{"compound": "Si(111), with one Cl on each top Si atom", "system": "etch step (*Si)3SiCl + H(g) → (*Si)2SiHCl + *Si• (H• breaking the Si-Si back bond), 1.15 nm² cell", "method": "transition-state theory on HSE06-D3(BJ)//r2SCAN+rVV10 with a CCSD(T) cluster correction", "remark": "this method missed its lab check on barriers; semilocal DFT tends to lower or remove radicals' barriers; the saddle may be that of another motion", "log10 of the rate in s⁻¹ at which a free site reacts over the barrier with the gas at 1 Torr, 25 °C": -0.4, "log10 of the rate in s⁻¹ at which a free site reacts over the barrier with the gas at 1 Torr, 250 °C": 2.0, "log10 of the rate in s⁻¹ at which a free site reacts over the barrier with the gas at 1 Torr, 600 °C": 3.2}
{"compound": "hydroxylated wurtzite ZnO(0001), with 5.6 bridging OH per nm²", "system": "C atom (in C5H13InNO; bonded to 3 H and N; one of 2 alike) of the adsorbed product of the step O-InMe(dmp)* + H2O → O-In(OH)(dmp)* + CH4 (earlier: InMe2(dmp) binds at O-H and loses Me as CH4; dmp = 3-dimethylaminopropyl), coverage 0.92 per nm²", "method": "HSE06 ΔSCF on r2SCAN+rVV10 geometries", "remark": "its lab check passed, but had no case like this; the slab has an unscreened polarization field; the slab's own field lowers the top's lines by roughly 0.2 eV against the substrate's; the product may have lower forms", "binding energy Eb of the carbon 1s level with respect to the vacuum level of the surface without adsorbates (calibrated to one measured line) [eV]": 289.35}
{"compound": "rutile titanium dioxide", "system": "substitutional gold on the titanium site, M_tot = 0 μ_B at q = +1, M_tot = 1 μ_B at q = 0", "method": "DD-r2SCAN", "remark": "one charge is never the lowest (negative U); depends on the cell's size; a lower state was found", "donor level (+1/0) above Ev [eV]": 1.77, "donor level (+1/0) below Ec [eV]": 1.71}
{"compound": "amorphous InZnO_x (In/Zn = 1/5)", "system": "random O atom, pristine", "method": "r2SCAN with half a core hole", "remark": "such values missed their lab check; a learned potential made the glass", "photon energy at which the O K-edge cross-section first reaches 0.25 Mb, averaged over the 20 sites bonded to 1 In and 3 Zn (1 eV broadening, calibrated to the measured ZnO peak) [eV]": 531.63, "O K-edge XAS onset energy averaged over the 16 sites coordinated by 4 Zn (at a cross section of 0.25 Mb, broadened by 1 eV, aligned to the experimental ZnO peak) [eV]": 531.90, "mean O K-edge centroid energy for 48 sites (528–548 eV window, 1 eV broadening, calibrated against the experimental ZnO peak) [eV]": 538.77, "center of gravity of the O K-edge absorption spectrum between 528 and 548 eV (broadened by 1 eV, calibrated against the measured peak of ZnO, lowest of 48 sites) [eV]": 538.16, "center of gravity of the O K-edge absorption spectrum between 528 and 548 eV (broadened by 1 eV, calibrated against the measured peak of ZnO, highest of 48 sites) [eV]": 539.19, "1σ spread of the O K-edge absorption centroid over 48 sites [eV]": 0.22}
{"compound": "H-precovered 4H-SiC(0001) surface with bilayer steps, bare only where the reaction needs open sites", "system": "reaction C3H8(g) → CH(CH3)2* + H* (dissociative adsorption) at two neighbouring atoms of a step's edge (bare C and bare C), in-plane supercell area 2.62 nm²", "method": "r2SCAN+rVV10", "remark": "the saddle covers only part of the step", "difference in zero-point energy between the transition state and the adsorbed state [eV]": -0.17, "difference in zero-point energy between the transition state and the separated reactants [eV]": -0.18}
{"compound": "gaseous [AlMe2(OiPr)]2", "system": "name: isopropoxodimethylaluminium dimer", "method": "G0W0@ωB97X-D3(BJ)//ωB97X-D3(BJ)", "remark": "not checked against measurements", "vertical ionization energy from occupied level 14 (counted from the HOMO, degenerate levels as one) [eV]": 14.5, "vertical ionization energy from occupied level 15 (counted from the HOMO, degenerate levels as one) [eV]": 15.6, "vertical ionization energy from occupied level 16 (counted from the HOMO, degenerate levels as one) [eV]": 16.1, "vertical ionization energy from occupied level 17 (counted from the HOMO, degenerate levels as one) [eV]": 16.8, "vertical ionization energy from occupied level 18 (counted from the HOMO, degenerate levels as one) [eV]": 17.6, "vertical ionization energy from occupied level 19 (counted from the HOMO, degenerate levels as one) [eV]": 19.7}
{"compound": "amorphous InGaO_x (In/Ga = 1/2)", "system": "O atom (of a hydroxyl; neighbours Ga at 1.81 Å (which has 4 O), Ga at 2.06 Å (4 O); H at 0.981 Å; 0.98 Å from the defect) at interstitial H (charge -1; as a hydroxyl; nearest metals Ga at 2.4 Å, Ga at 2.5 Å, Ga at 2.7 Å, Ga at 2.8 Å and In at 3.2 Å)", "method": "r²SCAN", "remark": "not checked against measurements; a learned potential made the glass; it may ionize in a larger cell; metals trap two of the electrons, and in HSE06 such forms are almost never as stable as charge +1; without the cell's charged background, about 0.2 eV higher per unit of positive charge; with the core hole its sign may differ", "initial-state chemical shift of the O 1s binding energy from its mean in the defect-free film [eV]": 0.18, "initial-state O 1s core-level shift (CLS) from the same atom's binding energy in the pristine structure [eV]": -0.30}
{"compound": "tetragonal (P42/nmc) ZrO2 with Sc on 12.5% of the cation sites and compensating vacancies on 3.12% of the O sites", "system": "clamped to the polar phase's (001) plane at -2% biaxial strain, in its own lowest orientation, one quasi-random Zr28Sc4O62 cell", "method": "PBEsol", "remark": "not checked against measurements", "smallest pseudocubic lattice constant [Å]": 4.952, "bpc (apc ≤ bpc ≤ cpc) [Å]": 5.114, "longest cell edge in the pseudocubic setting [Å]": 5.152}